| crystal | space group | system | method | remark | result |
|---|---|---|---|---|---|
| HfZrO4 | Pc | Ti on Hf's site, net spin 0 μB at charge 0 and 1 μB at charge -1 | HSE06 + one-dimensional multiphonon theory | such values missed their lab check badly, and real capture can be far faster | electron-capture cross section of the 0 charge state at 300 K, direct multiphonon process 1.6e-16 cm²; electron-capture cross section of the 0 charge state at 150 K, direct multiphonon process 1.3e-16 cm²; electron-capture cross section of the 0 charge state at 450 K, direct multiphonon process 2.4e-16 cm²; direct multiphonon electron capture coefficient at 300 K for the defect in charge state 0 1.4e-09 cm³/s; local Arrhenius activation energy of the electron-capture cross-section σ$_n$ at about 300 K, trap charge 0 before capture 0.02 eV |
| MgO | Fm-3m | Pd on Mg's site, net spin 2 μB at charge 0 and 1 μB at charge -1 | HISS + one-dimensional multiphonon theory with HSE06 coupling | from an extrapolated curve; depends on where the coupling is taken; such values missed their lab check badly, and real capture can be far faster | electron-capture cross section of the 0 charge state at 300 K, direct multiphonon process 5.4e-18 cm² |
| zinc-blende GeSi | - | $\mathrm{P_{Si}}$–$\mathrm{V_{Ge}}$ complex, ordered alloy, total magnetic moment 0 μB for q = -1 and 1 μB for q = -2 | DD-r2SCAN + one-dimensional multiphonon theory with HSE06 coupling | the same atoms are lower as another defect; such values missed their lab check badly, and real capture can be far faster | electron-capture cross section of the -1 charge state at 300 K, direct multiphonon process 2.3e-16 cm² |
| tetragonal germanium(IV) oxide | - | $\mathrm{N_{O}}$ defect, total spin moment of 1 μB in the +2 charge state and 0 μB in the +1 charge state, with a metastable structure in the +2 charge state | DD-r2SCAN + one-dimensional multiphonon theory with HSE06 coupling | one charge is never the lowest (negative U); from an extrapolated curve; such values missed their lab check badly, and real capture can be far faster | hole capture cross-section σ$_p$ at 300 K via direct multiphonon emission, defect charge q = +1 before capture 1.1e-17 cm² |
| bixbyite diindium trioxide | Ia$\bar{3}$, #206 | $\mathrm{Ga_{In}}$–$\mathrm{V_{In}}$ complex, 6-fold O-coordinated In site (mean distance 2.19 Å) and 6-fold O-coordinated In site (mean distance 2.19 Å), total magnetic moment 3 μB for q = +2 and 2 μB for q = +1 | HSE06 + one-dimensional multiphonon theory | the same atoms are lower as another defect; the carrier changes its orbital on the way; from an extrapolated curve; other routes probably dominate; such values missed their lab check badly, and real capture can be far faster | electron-capture cross section of the +2 charge state at 300 K, direct multiphonon process 7.3e-17 cm²; electron-capture cross section of the +2 charge state at 150 K, direct multiphonon process 2.2e-17 cm²; electron-capture cross section of the +2 charge state at 450 K, direct multiphonon process 1.7e-16 cm²; direct multiphonon electron capture coefficient at 300 K for the defect in charge state +2 1.8e-09 cm³/s; local Arrhenius activation energy of the electron-capture cross-section σ$_n$ at about 300 K, trap charge +2 before capture 0.06 eV |
| hexagonal lanthanum sesquioxide | P$\bar{3}$m1, #164 | $\mathrm{N_{O}}$ defect, total spin moment of 0 μB in the +1 charge state and 1 μB in the 0 charge state, with a metastable structure in the +1 charge state | HSE06 + one-dimensional multiphonon theory | one charge is never the lowest (negative U); a lower electronic state was found; the host also self-traps holes; such values missed their lab check badly, and real capture can be far faster | hole capture cross-section σ$_p$ at 300 K via direct multiphonon emission, defect charge q = 0 before capture 2.4e-17 cm²; hole capture cross-section σ$_p$ at 150 K via direct multiphonon emission, defect charge q = 0 before capture 2.3e-18 cm²; hole capture cross-section σ$_p$ at 450 K via direct multiphonon emission, defect charge q = 0 before capture 6.6e-17 cm²; hole capture coefficient C$_p$ at 300 K by direct multiphonon capture, initial charge state 0 1.9e-10 cm³/s; E$_a$ of the hole-capture cross-section σ$_p$(T) around 300 K (initial charge state q = 0) 0.08 eV |
| baddeleyite-type hafnium(IV) oxide | - | $\mathrm{Si_{Hf}}$–$\mathrm{H_{i}}$ complex, spin magnetic moments of 1 and 0 μB in charge states 0 and -1, respectively | HISS + one-dimensional multiphonon theory with HSE06 coupling | one charge is never the lowest (negative U); one vibration describes it poorly; the host also self-traps holes; from an extrapolated curve; near or past the s-wave limit, so it only shows fast capture; such values missed their lab check badly, and real capture can be far faster | hole capture cross-section σ$_p$ at 300 K via direct multiphonon emission, defect charge q = -1 before capture 9.8e-14 cm² |
| m-zirconium(IV) oxide | - | $\mathrm{Bi_{Zr}}$ defect, spin magnetic moments of 1 and 0 μB in charge states 0 and -1, respectively | r2SCAN + one-dimensional multiphonon theory with HSE06 coupling | one charge is never the lowest (negative U); other routes probably dominate; such values missed their lab check badly, and real capture can be far faster | electron-capture cross section of the 0 charge state at 300 K, direct multiphonon process 5.6e-24 cm² |
| monoclinic InGaZnO$_4$ (indium gallium zinc oxide) | P2/m, #10 | $\mathrm{N_{O}}$–$\mathrm{Sn_{In}}$ complex, cation-ordered, In site with 6 O neighbours (mean 2.19 Å) and O site with 3 In + 1 Zn neighbours (mean 2.12 Å), moment 2 μB in charge state +2 and 1 μB in charge state +1, metastable configuration at charge +1 | r2SCAN + one-dimensional multiphonon theory with HSE06 coupling | one charge is never the lowest (negative U); the pair isn't bound at some charges; one charge would lose its carrier to a band; from an extrapolated curve; other routes probably dominate; depends on where the coupling is taken; such values missed their lab check badly, and real capture can be far faster | electron-capture cross section of the +2 charge state at 300 K, direct multiphonon process 8.1e-22 cm² |
| rutile tin(IV) oxide | - | $\mathrm{Hg_{Sn}}$ defect, spin magnetic moments of 1 and 2 μB in charge states +1 and 0, respectively | r2SCAN + one-dimensional multiphonon theory with HSE06 coupling | one charge would lose its carrier to a band; the carrier changes its orbital on the way; from an extrapolated curve; other routes probably dominate; such values missed their lab check badly, and real capture can be far faster | hole capture cross-section σ$_p$ at 300 K via direct multiphonon emission, defect charge q = 0 before capture 2.5e-21 cm² |
| diamond cubic elemental silicon | - | $\mathrm{Zn_{Si}}$–$\mathrm{Co_{i}}$ complex, spin magnetic moments of 1 and 2 μB in charge states 0 and -1, respectively | r2SCAN + one-dimensional multiphonon theory with HSE06 coupling | the spin is unsure; from an extrapolated curve; other routes probably dominate; such values missed their lab check badly, and real capture can be far faster | electron-capture cross section of the 0 charge state at 300 K, direct multiphonon process 9.3e-22 cm² |
| α-quartz SiO2 | P3221 | N on O's site next to interstitial F, net spin 1 μB at charge +1 and 0 μB at charge 0 | DD-r2SCAN + one-dimensional multiphonon theory with HSE06 coupling | such values missed their lab check badly, and real capture can be far faster | hole capture cross-section σ$_p$ at 300 K via direct multiphonon emission, defect charge q = 0 before capture 5.4e-20 cm² |
| zinc-blende GaAs | F-43m | Bi on Ga's site, net spin 1 μB at charge +1 and 0 μB at charge 0 | DD-r2SCAN + one-dimensional multiphonon theory with HSE06 coupling | other routes probably dominate; such values missed their lab check badly, and real capture can be far faster | electron-capture cross section of the +1 charge state at 300 K, direct multiphonon process 5.4e-20 cm² |
| wurtzite gallium mononitride | P6$_3$mc, #186 | $\mathrm{P_{N}}$–$\mathrm{V_{N}}$ complex, spin magnetic moments of 1 and 0 μB in charge states 0 and -1, respectively | r2SCAN + one-dimensional multiphonon theory with HSE06 coupling | other routes probably dominate; such values missed their lab check badly, and real capture can be far faster | hole capture cross-section σ$_p$ at 300 K via direct multiphonon emission, defect charge q = -1 before capture 1.3e-23 cm² |
| sapphire (aluminum(III) oxide) | - | $\mathrm{V_{O}}$–$\mathrm{V_{O}}$ complex, spin magnetic moments of 0 and 1 μB in charge states 0 and -1, respectively | DD-r2SCAN + one-dimensional multiphonon theory with HSE06 coupling | such values missed their lab check badly, and real capture can be far faster | electron-capture cross section of the 0 charge state at 300 K, direct multiphonon process 4e-15 cm² |
| wurtzite aluminium nitride | - | $\mathrm{Zn_{Al}}$–$\mathrm{V_{Al}}$ complex, spin magnetic moments of 3 and 2 μB in charge states -1 and -2, respectively | HSE06 + one-dimensional multiphonon theory | the spin is unsure; the pair isn't bound at some charges; from an extrapolated curve; other routes probably dominate; such values missed their lab check badly, and real capture can be far faster | hole capture cross-section σ$_p$ at 300 K via direct multiphonon emission, defect charge q = -2 before capture 1.2e-21 cm²; hole capture cross-section σ$_p$ at 150 K via direct multiphonon emission, defect charge q = -2 before capture 1.4e-21 cm²; hole capture cross-section σ$_p$ at 450 K via direct multiphonon emission, defect charge q = -2 before capture 2.2e-21 cm²; hole capture coefficient C$_p$ at 300 K by direct multiphonon capture, initial charge state -2 1.1e-14 cm³/s; E$_a$ of the hole-capture cross-section σ$_p$(T) around 300 K (initial charge state q = -2) 0.02 eV |